reconstructed m-HfO₂(001) (initially bare) with 8.5 O→S substitutions per nm², recoil ejection of Hf from the surface, kick along the outward normal to the Hf atom, which has 2 Hf-O and 4 Hf-S bonds to the surface and lies 1.38 Å below the highest atom, 1.06 nm² cell at 0 K, one trajectory after a recoil of 14.1 eV, the departing fragment being the kicked atoms with any ligands that hung on them, less any that have broken away; r2SCAN molecular dynamics (remark: may be off, as the trajectory didn't conserve energy well); height gained by the departing fragment at t = 123.25 fs 3.50 angstrom; height gained by the departing fragment at t = 153.25 fs 4.01 angstrom; height gained by the departing fragment at t = 204.25 fs 4.50 angstrom; height gained by the departing fragment at t = 303.25 fs 5.01 angstrom